DFT results

SnPbCd8Se2Te8 [#65] by PBEsol → DOS near E_F (about ±0.4 eV) 0.324 states/eV per atom, enthalpy of mixing ΔH_mix from the I4/mmm end members SnCd4SeTe4 and PbCd4SeTe4 0.070 meV/atom